| Formula | Space group | Theory | Density of states within about 0.2 eV of the Fermi energy [states/eV per atom] | Mean magnitude of the group velocity on the Fermi surface [10⁵ m/s] |
|---|---|---|---|---|
| GaAlNP | R3m | PBE | 0.157 | 4.752 |